Relaxed structures from a DFT study of an O vacancy near the interface of amorphous SiO2 on β-Ga2O3(010)

They can include metastable forms and reference structures, such as a clean host or a free molecule. Learned potentials proposed many of the starting structures, and made any amorphous part.

A periodic cell (Ga64O175Si40, charge +1, net moment 1 μB), relaxed in r2SCAN:
279
Lattice="12.2476 0 0 -2.7362 11.2917 0 0 0 24.9266" pbc="T T T"
O 1.21 3.087 0.173
O 8.728 5.117 0.358
O 9.918 2.712 0.461
Ga 6.721 5.117 0.529
Ga 9.78 6.707 0.462
O 7.646 10.498 0.548
Ga 0.201 4.526 0.61
Ga 4.092 0.914 0.674
O 6.092 1.341 0.817
O 5.239 4.194 0.757
O 4.579 7.035 0.8
O 8.395 8.05 0.775
O 3.95 9.603 0.795
O 1.1 6.096 0.901
O 2.199 0.647 1.025
O 0.577 8.795 1.002
Ga 5.544 10.363 0.973
Ga -2.178 11.197 0.996
Ga 2.864 6.402 1.219
O -1.519 6.808 2.055
O -0.747 4.121 2.198
Ga 0.39 7.444 2.214
Ga 2.86 9.531 2.215
O -2.244 9.773 2.193
O -0.023 1.168 2.314
Ga 4.442 3.827 2.277
O 6.918 5.902 2.293
Ga 7.065 1.529 2.401
O 3.756 2.127 2.365
O 7.812 3.221 2.392
Ga 9.728 3.38 2.393
Ga 5.643 7.21 2.408
O 6.317 8.934 2.366
O 1.763 10.955 2.363
O 8.342 0.193 2.492
Ga 1.852 1.779 2.451
O 3.136 5.122 2.51
O 2.42 7.695 2.531
Ga 8.256 9.067 2.481
Ga 9.862 6.558 3.707
Ga -1.097 9.936 3.701
Ga 11.217 0.88 3.794
O 9.995 2.245 3.845
Ga 0.254 4.297 3.756
Ga 7.222 4.577 3.754
O 9.226 4.81 3.76
O 0.022 8.5 3.791
O 3.941 9.638 3.83
O 2.249 0.401 3.897
Ga 4.273 0.676 3.885
O 6.09 1.308 3.931
O 1.51 2.969 3.857
O 5.4 3.995 3.868
O 0.845 6.048 3.863
O 4.71 6.925 3.94
O 8.581 7.872 3.861
Ga 5.763 10.216 3.923
O 7.809 10.426 3.878
Ga 2.852 6.324 4.006
O -0.727 4.039 5.3
O -1.476 6.718 5.313
Ga 0.349 7.348 5.343
Ga 2.965 9.384 5.349
O -2.072 9.696 5.296
O 8.331 0.07 5.447
O -0.073 1.091 5.367
Ga 7.107 1.438 5.443
Ga 1.758 1.699 5.351
O 3.74 1.97 5.384
O 7.731 3.185 5.371
Ga 9.692 3.433 5.354
Ga 4.366 3.735 5.37
O 7 5.697 5.367
Ga 5.767 7.05 5.44
O 2.338 7.617 5.433
O 6.338 8.837 5.392
Ga 8.34 9.09 5.38
O 1.705 10.72 5.406
O 3.125 5.097 5.46
O 9.933 2.195 6.833
Ga 0.304 4.224 6.8
Ga 9.777 6.49 6.849
Ga -1.08 9.855 6.841
O 2.255 0.336 6.902
Ga 4.234 0.58 6.928
Ga 11.178 0.863 6.889
O 6.055 1.168 6.938
O 1.531 2.865 6.856
O 5.349 3.888 6.93
Ga 7.195 4.464 6.863
O 9.188 4.724 6.85
O 0.885 5.979 6.921
O 8.563 7.872 6.857
O 0.102 8.463 6.908
O 3.951 9.552 6.91
Ga 5.802 10.13 6.899
O 7.835 10.393 6.904
Ga 2.897 6.266 6.975
O 4.765 6.851 6.971
Ga 1.761 1.643 8.312
Ga 9.683 3.332 8.324
O -0.719 3.957 8.304
Ga 8.337 9.074 8.345
O 8.311 0.044 8.417
O -0.052 1.008 8.434
O 7.675 3.072 8.361
O -1.506 6.628 8.433
Ga 0.348 7.247 8.426
O 2.349 7.565 8.432
O 6.335 8.823 8.41
Ga 2.937 9.331 8.434
O -2.069 9.64 8.397
Ga 7.017 1.344 8.486
O 3.73 1.912 8.457
Ga 4.374 3.683 8.489
O 3.169 5.068 8.493
O 6.974 5.609 8.451
Ga 5.806 7.024 8.493
O 1.676 10.672 8.5
O 9.228 4.576 9.749
O 1.479 2.839 9.8
Ga 0.279 4.216 9.787
O 8.502 7.803 9.789
O 10.028 2.114 9.856
Ga 7.239 4.369 9.92
Ga 9.678 6.378 9.92
Ga -1.08 9.735 9.945
Ga 5.784 10.132 9.851
O 7.798 10.366 9.945
O 2.247 0.238 10.006
Ga 4.189 0.575 10.027
Ga 11.227 0.779 9.99
O 6.017 1.102 10.039
O 5.41 3.798 10.048
O 0.92 5.916 9.953
Ga 2.925 6.269 9.991
O 4.775 6.977 9.997
O -0.05 8.254 10.014
O 3.929 9.624 9.956
Ga 1.788 1.775 11.28
O 7.787 3.144 11.276
Ga 9.666 3.278 11.282
O 2.416 7.574 11.337
Ga 8.13 8.816 11.303
O 3.609 1.932 11.428
O -0.68 3.882 11.361
O -2.33 9.636 11.395
O 8.232 0.112 11.478
Ga 7.042 1.512 11.544
O 3.641 5.201 11.475
O 7.055 5.769 11.474
O 6.241 9.075 11.511
Ga 3.038 9.262 11.546
O 0.091 0.9 11.618
Ga 4.374 3.561 11.614
Ga 5.251 6.362 11.644
Ga 0.613 7.199 11.613
O 9.735 6.048 11.734
O 1.576 10.431 11.755
Si 8.32 6.259 12.524
Si -2.229 10.826 12.501
Si 5.554 10.154 12.575
Si 0.265 4.176 12.689
O -0.046 8.521 12.689
O 0.596 5.71 12.766
O 8.133 7.816 12.825
O 5.898 1.664 12.915
O 9.839 2.375 12.859
O -0.691 11.098 12.911
O 4.1 9.644 12.956
Si 0.543 9.969 12.984
O 4.994 6.663 13.388
O 4.935 3.96 13.516
O 9.035 10.485 13.689
O 8.328 5.351 13.847
O 6.436 10.614 13.816
O -0.201 3.312 13.96
Si 5.84 2.651 14.163
Si 10.592 2.575 14.253
Si 4.594 5.453 14.353
O 1.13 9.962 14.486
O 7.288 3.11 14.646
Si 7.783 10.877 14.661
O 3.051 5.406 14.86
O 10.744 1.146 15.009
Si 8.361 4.259 15.037
O 9.805 3.591 15.222
O 4.999 2.034 15.365
O 5.633 5.379 15.565
O 1.355 7.453 15.562
Si 1.311 9.074 15.838
O 7.718 9.918 15.935
Si 2.359 6.264 16.08
O 7.151 7.374 16.409
O 7.989 4.919 16.455
O 2.724 9.5 16.485
O 5.236 9.157 16.563
Si 6.698 5.862 16.69
O 3.636 7.034 16.736
Si 6.805 8.895 16.796
Si 4.61 2.123 16.924
O 0.189 9.455 16.941
O 3.105 1.556 17.024
O 1.619 5.242 17.121
Si 3.864 8.589 17.168
O 4.658 3.662 17.427
O 5.601 1.269 17.881
O 6.128 5.637 18.19
O 0.827 1.914 18.321
O 10.547 2.208 18.406
O 7.041 9.078 18.363
O 8.782 11.021 18.435
Si 2.353 1.429 18.45
O 7.992 2.038 18.526
Si 0.031 9.694 18.543
Si 1.084 5.473 18.663
Si 5.264 4.389 18.758
O -0.527 5.392 18.773
O 3.747 8.582 18.787
Si 11.743 1.262 18.924
O 1.594 6.975 18.937
O -0.416 11.19 18.905
O -1.119 8.682 19.029
Si 6.513 1.774 19.133
Si 9.267 2.708 19.255
Si 7.876 10.013 19.347
O 9.377 4.313 19.395
O 1.388 9.474 19.398
O 3.132 2.359 19.513
O 6.073 3.269 19.602
Si 2.381 8.212 19.594
O 1.607 4.455 19.819
O 4.097 4.853 19.765
Si 10.555 5.304 19.898
O 9.843 6.721 20.125
Si 2.995 3.772 20.312
Si 10.174 8.282 20.251
O 8.788 9.07 20.258
O 6.915 10.855 20.336
O 6.405 0.731 20.354
O 11.672 1.185 20.56
O 9.271 2.127 20.769
O 2.65 7.825 21.122
Si 10.179 0.855 21.195
O -1.008 4.897 21.329
O -1.383 8.659 21.663
Si 5.733 0.394 21.8
O 4.218 0.942 21.819
O 3.206 3.413 21.875
O 3.207 10.117 22.13
Si 2.844 8.595 22.526
O 10.082 0.578 22.736
Si 3.425 2.016 22.766
Si 11.096 4.235 22.779
O 6.539 1.218 22.936
O -0.234 2.909 22.863
O 1.906 1.447 22.983
O 9.52 3.824 22.957
O 4.069 7.763 23.247
Si -1.883 8.73 23.183
O 1.501 8.45 23.422
O 8.812 9.302 23.358
O 10.326 7.263 23.805
Si 0.761 2.114 23.865
O -0.888 9.703 24.012
O 6.374 6.295 24.06
O 4.069 2.218 24.205
O -0.889 5.016 24.182
Si 5.279 7.446 24.238
O 6.208 8.832 24.328
Si 6.998 1.558 24.403
O 7.483 3.134 24.395
O -0.16 0.885 24.507
Ga 10.19 0.941 24.473
Si 8.992 3.716 24.454
Si 0.703 9.447 24.473
O 1.531 10.793 24.454
Si 7.803 9.1 24.577
O 8.321 0.631 24.762

A periodic cell (Ga64O175Si40, charge +2), relaxed in r2SCAN:
279
Lattice="12.2476 0 0 -2.7362 11.2917 0 0 0 24.9266" pbc="T T T"
O 1.226 3.108 0.258
O 8.717 5.119 0.339
Ga 9.871 6.651 0.299
O 9.921 2.721 0.485
Ga 6.741 5.188 0.509
O 7.735 10.508 0.572
Ga 4.096 0.93 0.65
Ga 0.208 4.551 0.663
O 8.465 8.048 0.723
O 6.101 1.335 0.792
O 5.301 4.208 0.758
O 4.606 7.054 0.784
O 3.925 9.599 0.756
O 1.139 6.113 0.883
O 2.208 0.655 1.026
O 0.779 8.838 0.996
Ga 5.524 10.341 0.954
Ga -2.184 11.223 0.992
Ga 2.906 6.401 1.213
O -1.46 6.836 1.925
Ga 2.801 9.521 2.15
O -0.742 4.148 2.24
Ga 0.438 7.468 2.166
O -2.208 9.794 2.184
O -0.007 1.195 2.318
Ga 4.49 3.838 2.27
O 6.938 5.937 2.288
O 6.332 8.952 2.334
O 1.782 10.999 2.337
Ga 7.069 1.527 2.373
Ga 1.861 1.831 2.418
O 3.769 2.156 2.366
O 7.826 3.215 2.4
Ga 9.738 3.375 2.398
Ga 5.652 7.234 2.406
Ga 8.283 9.085 2.418
O 8.353 0.197 2.462
O 3.184 5.127 2.506
O 2.466 7.676 2.544
Ga 9.87 6.574 3.534
Ga 7.251 4.605 3.718
O 9.237 4.833 3.726
O 0.087 8.544 3.733
Ga -1.062 9.967 3.675
Ga 11.243 0.884 3.793
Ga 0.263 4.317 3.795
O 8.602 7.885 3.803
O 3.945 9.648 3.78
O 2.279 0.433 3.896
Ga 4.288 0.703 3.863
O 6.103 1.331 3.916
O 10.02 2.251 3.861
O 1.525 2.992 3.861
O 5.441 4.015 3.876
O 0.896 6.052 3.864
Ga 5.765 10.223 3.885
O 7.828 10.434 3.856
Ga 2.895 6.323 4.002
O 4.749 6.932 3.955
O -1.423 6.741 5.118
Ga 1.792 1.727 5.332
O -0.721 4.06 5.342
Ga 0.4 7.384 5.269
Ga 8.356 9.117 5.323
Ga 2.997 9.393 5.311
O -2.044 9.704 5.268
O 8.344 0.078 5.419
O -0.043 1.11 5.367
Ga 7.122 1.44 5.42
O 3.776 1.999 5.405
O 7.773 3.179 5.386
Ga 9.721 3.414 5.367
Ga 4.424 3.756 5.386
O 7.052 5.705 5.374
Ga 5.813 7.059 5.447
O 2.376 7.622 5.438
O 6.357 8.85 5.37
O 1.739 10.734 5.388
O 3.18 5.112 5.475
Ga 9.805 6.534 6.583
Ga 7.263 4.448 6.833
O 8.568 7.894 6.813
Ga -1.053 9.865 6.811
O 2.293 0.344 6.902
Ga 4.27 0.575 6.91
Ga 11.214 0.879 6.883
O 6.08 1.206 6.934
O 9.964 2.211 6.871
O 1.554 2.889 6.856
Ga 0.303 4.229 6.851
O 9.214 4.755 6.853
O 0.907 5.973 6.919
O 0.102 8.445 6.858
O 3.989 9.537 6.881
Ga 5.819 10.144 6.865
O 7.848 10.422 6.869
O 5.415 3.939 6.971
Ga 2.935 6.271 6.981
O 4.845 6.817 7.004
O -1.591 6.623 8.227
Ga 1.793 1.677 8.284
Ga 8.339 9.163 8.32
O 8.32 0.043 8.394
O -0.013 1.031 8.432
O 7.706 3.095 8.39
Ga 9.744 3.32 8.383
O -0.683 3.952 8.378
Ga 0.319 7.188 8.352
O 2.395 7.548 8.429
O 6.363 8.833 8.399
Ga 3.012 9.303 8.425
O -2.066 9.658 8.357
Ga 7.046 1.346 8.48
O 3.757 1.902 8.475
Ga 4.393 3.673 8.495
O 3.199 5.057 8.496
O 7.231 5.723 8.54
Ga 5.87 7.041 8.515
O 1.766 10.66 8.478
Ga 9.128 6.264 9.184
O 8.542 7.855 9.773
Ga 5.863 10.156 9.842
O 10.007 2.088 9.872
O 1.504 2.786 9.871
Ga 0.31 4.189 9.894
O 9.237 4.588 9.854
O 0.948 5.895 9.931
O -0.051 8.224 9.896
Ga -1.117 9.664 9.921
O 7.803 10.393 9.863
O 2.317 0.123 9.97
Ga 4.264 0.508 10.013
Ga 11.24 0.779 9.967
O 6.063 1.086 10.045
Ga 7.267 4.229 9.99
Ga 2.928 6.261 9.989
O 4.863 6.912 10.028
O 4.028 9.563 9.96
O 5.426 3.808 10.066
Ga 1.852 1.526 11.172
O 7.793 3.005 11.316
O 2.403 7.582 11.325
O 3.61 1.898 11.434
Ga 9.658 3.128 11.392
O -0.681 3.79 11.381
Ga 8.283 8.602 11.426
O 9.893 9.652 11.39
O 8.27 0.008 11.487
O 3.629 5.176 11.473
Ga 0.562 7.312 11.495
O 0.101 0.904 11.602
Ga 7.036 1.385 11.61
Ga 4.345 3.53 11.625
O 7.144 5.608 11.56
Ga 3.122 9.232 11.557
Ga 5.296 6.249 11.66
O 6.495 9.012 11.684
O 1.704 10.502 11.74
O 9.746 4.993 12.462
O -0.074 8.716 12.5
Si -2.237 10.838 12.505
Si 5.676 10.092 12.635
Si -0.844 4.731 12.732
Si 8.343 5.861 12.739
O 0.049 6.01 12.667
O 8.688 7.41 12.712
O -0.677 11.212 12.827
O 5.849 1.603 12.937
O 9.801 2.14 12.927
Si 0.589 10.083 12.921
O 4.219 9.539 12.955
O 5.034 6.602 13.385
O 4.881 3.921 13.532
O 9.058 10.458 13.706
O 6.467 10.673 13.887
O -0.607 3.688 13.956
Si 5.687 2.558 14.204
O 7.901 5.28 14.156
Si 10.475 2.567 14.322
Si 4.549 5.435 14.376
O 1.107 10.005 14.438
Si 7.834 10.9 14.722
O 7.088 2.937 14.849
O 2.988 5.444 14.822
O 10.875 1.164 15.067
O 4.739 1.986 15.342
O 9.549 3.417 15.332
Si 8.115 4.104 15.266
O 1.301 7.5 15.525
O 5.531 5.387 15.629
Si 1.29 9.122 15.806
O 7.748 9.877 15.948
Si 2.287 6.293 16.055
O 2.725 9.534 16.414
O 7.143 7.334 16.475
O 5.233 9.123 16.506
O 7.794 4.784 16.681
O 3.568 7.055 16.708
Si 6.582 5.859 16.779
Si 6.795 8.875 16.81
Si 4.494 2.123 16.937
O 0.186 9.532 16.914
O 3.015 1.519 17.089
O 1.53 5.284 17.097
Si 3.841 8.606 17.119
O 4.537 3.667 17.433
O 5.569 1.313 17.838
O 5.933 5.708 18.249
O 0.755 1.934 18.333
O 10.482 2.322 18.432
O 6.969 9.114 18.377
O 8.643 11.107 18.413
Si 2.262 1.418 18.509
O 7.935 2.14 18.532
Si 0.004 9.713 18.527
Si 1.017 5.502 18.656
O 3.721 8.618 18.735
Si 5.125 4.407 18.774
O -0.595 5.462 18.796
Si 11.649 1.331 18.927
O 1.579 6.985 18.931
O -1.133 8.663 18.965
O -0.507 11.174 18.954
Si 6.455 1.828 19.108
Si 9.2 2.789 19.298
Si 7.806 10.066 19.349
O 1.365 9.489 19.374
O 9.329 4.385 19.505
O 3.036 2.352 19.569
O 5.964 3.299 19.597
Si 2.37 8.232 19.561
O 1.502 4.451 19.804
O 3.97 4.863 19.789
Si 10.523 5.379 19.96
O 9.816 6.795 20.197
Si 10.165 8.356 20.222
O 8.784 9.149 20.21
O 6.362 0.767 20.317
Si 2.881 3.779 20.339
O 6.859 10.871 20.382
O 11.6 1.24 20.562
O 9.185 2.146 20.786
O 2.679 7.84 21.083
Si 10.118 0.893 21.21
O -1 4.998 21.386
O -1.365 8.814 21.604
Si 5.713 0.425 21.769
O 4.208 1 21.817
O 3.119 3.447 21.905
O 3.184 10.145 22.074
Si 2.867 8.619 22.479
O 10.081 0.652 22.758
Si 3.409 2.053 22.778
Si 11.109 4.33 22.83
O 6.548 1.204 22.915
O -0.156 3.055 22.931
O 1.901 1.462 23.029
O 9.559 3.844 22.981
Si -1.883 8.766 23.118
O 4.108 7.824 23.217
O 8.833 9.381 23.333
O 1.527 8.462 23.38
O 10.235 7.249 23.6
Si 0.781 2.168 23.909
O 6.398 6.354 24.037
O -0.869 9.613 24.063
O 4.063 2.264 24.213
Si 5.3 7.5 24.223
O -0.938 5.099 24.281
Si 7.013 1.535 24.379
O 7.501 3.101 24.366
O 6.237 8.889 24.356
Si 0.752 9.46 24.435
O 1.517 10.839 24.386
O -0.158 0.947 24.521
Ga 10.2 0.948 24.5
Si 8.987 3.703 24.459
Si 7.855 9.124 24.567
O 8.334 0.605 24.757

A periodic cell (Ga64O175Si40), relaxed in r2SCAN:
279
Lattice="12.2476 0 0 -2.7362 11.2917 0 0 0 24.9266" pbc="T T T"
O 1.228 3.141 0.171
O 8.72 5.139 0.323
Ga 9.844 6.689 0.332
O 9.924 2.733 0.469
Ga 6.733 5.173 0.512
O 7.695 10.518 0.551
Ga 4.091 0.936 0.685
O 5.273 4.218 0.743
Ga 0.213 4.556 0.65
O 8.453 8.066 0.721
O 6.098 1.351 0.805
O 4.608 7.063 0.78
O 3.938 9.621 0.767
O 1.139 6.12 0.87
O 2.202 0.687 1.044
O 0.665 8.825 0.98
Ga 5.542 10.357 0.967
Ga -2.182 11.255 1.017
Ga 2.903 6.41 1.21
O -1.469 6.827 1.934
O -0.716 4.135 2.234
Ga 0.437 7.465 2.179
Ga 2.851 9.544 2.194
O -2.213 9.801 2.174
O -0.004 1.206 2.343
Ga 4.481 3.84 2.268
O 6.939 5.93 2.274
O 6.336 8.956 2.321
Ga 7.077 1.537 2.388
O 3.779 2.151 2.366
O 7.834 3.221 2.378
Ga 9.751 3.39 2.41
Ga 5.665 7.234 2.404
Ga 8.282 9.099 2.436
O 1.778 10.986 2.36
O 8.356 0.202 2.472
Ga 1.885 1.785 2.518
O 3.177 5.134 2.498
O 2.459 7.7 2.518
Ga 9.868 6.579 3.55
Ga 7.259 4.592 3.733
O 9.242 4.839 3.698
O 0.079 8.528 3.74
Ga -1.063 9.951 3.684
Ga 11.249 0.894 3.828
Ga 0.282 4.302 3.809
O 0.895 6.051 3.841
O 8.597 7.888 3.799
O 3.955 9.649 3.8
O 7.83 10.444 3.847
O 2.281 0.412 3.916
Ga 4.299 0.688 3.908
O 6.112 1.327 3.921
O 10.024 2.261 3.864
O 1.538 2.976 3.915
O 5.44 4.016 3.859
O 4.747 6.935 3.939
Ga 5.776 10.229 3.907
Ga 2.893 6.326 4.003
O -1.427 6.733 5.124
O -0.702 4.053 5.35
O 7.053 5.709 5.349
Ga 0.396 7.359 5.294
O 6.356 8.854 5.341
Ga 8.353 9.121 5.345
Ga 2.996 9.395 5.338
O -2.049 9.69 5.259
O 8.347 0.084 5.42
O -0.044 1.102 5.392
Ga 7.126 1.448 5.436
O 3.779 1.999 5.384
O 7.775 3.189 5.352
Ga 9.736 3.413 5.393
Ga 4.418 3.752 5.375
Ga 5.816 7.062 5.437
O 2.376 7.623 5.417
O 1.749 10.737 5.408
Ga 1.802 1.703 5.451
O 3.178 5.114 5.462
Ga 9.796 6.533 6.594
Ga 7.265 4.454 6.835
O 9.212 4.752 6.815
O 8.547 7.881 6.802
Ga -1.051 9.866 6.812
O 2.291 0.331 6.89
Ga 11.228 0.877 6.928
O 6.08 1.209 6.927
O 9.959 2.198 6.866
O 5.416 3.952 6.938
Ga 0.329 4.193 6.879
O 0.901 5.967 6.897
O 0.099 8.437 6.853
O 3.998 9.528 6.884
Ga 5.82 10.152 6.88
O 7.844 10.421 6.851
Ga 4.259 0.572 6.971
O 1.551 2.841 6.955
Ga 2.933 6.278 6.981
O 4.847 6.82 6.981
O -1.6 6.626 8.229
Ga 8.329 9.167 8.337
O -2.084 9.621 8.325
O 8.304 0.045 8.386
O 3.78 1.913 8.424
O 7.702 3.09 8.357
Ga 9.743 3.284 8.4
O -0.716 3.971 8.374
Ga 0.318 7.187 8.369
O 2.397 7.563 8.408
O 6.357 8.836 8.367
Ga 3.014 9.322 8.442
O -0.038 1.031 8.47
Ga 7.017 1.341 8.497
Ga 1.803 1.607 8.534
Ga 4.372 3.67 8.459
O 3.213 5.085 8.477
O 7.238 5.731 8.497
Ga 5.876 7.045 8.497
O 1.793 10.678 8.492
Ga 9.134 6.272 9.207
O 2.304 0.139 9.832
O 9.208 4.582 9.836
O 8.503 7.842 9.785
Ga 5.868 10.167 9.844
O 7.791 10.386 9.837
O 9.97 2.051 9.863
O 1.555 2.857 9.94
Ga 0.326 4.172 9.879
O 0.937 5.909 9.894
O -0.07 8.241 9.892
Ga -1.092 9.734 9.879
Ga 11.27 0.777 10.042
O 6.048 1.069 10.044
O 5.428 3.862 9.997
Ga 7.257 4.233 9.962
Ga 2.935 6.271 9.981
O 4.876 6.938 10.008
O 4.04 9.557 9.968
Ga 4.16 0.559 10.085
O 7.753 3.009 11.294
O -0.771 3.812 11.326
O 2.403 7.585 11.299
O 3.703 1.892 11.367
Ga 9.624 3.109 11.369
Ga 8.315 8.647 11.435
O -2.321 9.655 11.356
O 8.268 0.01 11.479
Ga 4.328 3.54 11.546
O 3.678 5.218 11.465
O 7.147 5.621 11.548
Ga 0.557 7.311 11.472
O -0.043 0.895 11.634
Ga 7.009 1.377 11.597
Ga 5.319 6.279 11.644
Ga 3.096 9.247 11.554
O 6.503 9.016 11.679
O 1.665 10.466 11.756
Ga 1.789 2.449 11.972
O 9.733 5.053 12.441
Si -2.232 10.896 12.446
O 0.079 5.971 12.623
O -0.048 8.637 12.565
Si 5.67 10.091 12.618
Si -0.87 4.735 12.69
Si 8.329 5.884 12.736
O 8.633 7.441 12.745
O 9.691 2.187 12.947
O 4.219 9.521 12.942
Si 0.546 10.05 12.938
O -0.698 11.133 12.898
O 5.957 1.501 13.038
O 5.074 6.593 13.387
O 4.94 3.907 13.522
O 9.052 10.419 13.651
O -0.672 3.713 13.937
O 6.45 10.666 13.883
O 7.902 5.254 14.146
Si 5.708 2.539 14.208
Si 10.443 2.572 14.307
Si 4.591 5.405 14.348
O 1.128 9.979 14.449
Si 7.855 10.892 14.655
O 3.031 5.432 14.821
O 7.059 2.947 14.948
O 10.882 1.16 15.014
O 4.721 1.988 15.337
Si 8.121 4.104 15.278
O 9.541 3.39 15.377
O 1.323 7.473 15.54
O 5.542 5.387 15.635
Si 1.294 9.1 15.797
O 7.749 9.901 15.925
Si 2.326 6.273 16.043
O 2.711 9.518 16.45
O 7.138 7.356 16.46
O 5.225 9.139 16.505
O 7.829 4.827 16.686
O 3.587 7.045 16.726
Si 6.594 5.873 16.764
Si 6.796 8.902 16.773
Si 4.496 2.123 16.922
O 0.181 9.496 16.914
O 3.02 1.515 17.098
O 1.573 5.264 17.1
Si 3.845 8.599 17.126
O 4.537 3.664 17.439
O 5.566 1.312 17.839
O 5.946 5.713 18.242
O 6.965 9.127 18.348
O 0.774 1.925 18.365
O 10.496 2.267 18.433
O 8.695 11.068 18.433
Si 2.283 1.404 18.519
O 7.946 2.102 18.53
Si 0.002 9.691 18.517
Si 1.046 5.48 18.647
O 3.73 8.608 18.748
Si 5.144 4.41 18.763
O -0.568 5.43 18.779
Si 11.674 1.297 18.94
O 1.59 6.963 18.949
O -1.145 8.654 18.963
O -0.493 11.158 18.955
Si 6.457 1.821 19.102
Si 9.214 2.75 19.287
Si 7.813 10.039 19.339
O 1.359 9.467 19.373
O 9.352 4.348 19.477
O 3.062 2.332 19.582
O 5.996 3.304 19.582
Si 2.375 8.222 19.565
O 1.528 4.432 19.801
O 3.996 4.85 19.797
Si 10.542 5.343 19.934
O 9.827 6.756 20.169
Si 10.154 8.321 20.212
O 8.756 9.086 20.203
O 6.358 0.774 20.324
Si 2.907 3.764 20.34
O 6.873 10.852 20.372
O 11.613 1.21 20.575
O 9.2 2.125 20.783
O 2.676 7.851 21.094
Si 10.127 0.868 21.212
O -0.995 4.966 21.363
O -1.385 8.779 21.594
Si 5.718 0.431 21.781
O 4.206 0.984 21.826
O 3.133 3.438 21.909
O 3.201 10.152 22.089
Si 2.865 8.627 22.492
O 10.072 0.616 22.757
Si 3.404 2.039 22.787
Si 11.102 4.298 22.81
O 6.544 1.224 22.922
O -0.206 2.99 22.881
O 1.892 1.451 23.008
O 9.538 3.849 22.965
Si -1.881 8.775 23.118
O 4.099 7.816 23.221
O 8.826 9.37 23.323
O 1.524 8.481 23.387
O 10.278 7.271 23.644
Si 0.765 2.162 23.881
O 6.387 6.335 24.028
O -0.869 9.675 24.003
O 4.06 2.25 24.216
O -0.92 5.07 24.241
Si 5.3 7.49 24.221
O 6.235 8.875 24.323
Si 7.005 1.555 24.392
O 7.495 3.123 24.371
Si 0.73 9.472 24.445
O 1.52 10.839 24.423
O -0.163 0.945 24.526
Ga 10.192 0.961 24.495
Si 8.989 3.72 24.454
Si 7.841 9.133 24.558
O 8.326 0.627 24.758
